Task: estimate the MACE-MPA-0 (machine-learned potential) result for Sr2Zn2Al [Immm].
Answer: lowest Γ-point phonon frequency excluding acoustic modes (imaginary reported as negative) 68.98 cm^-1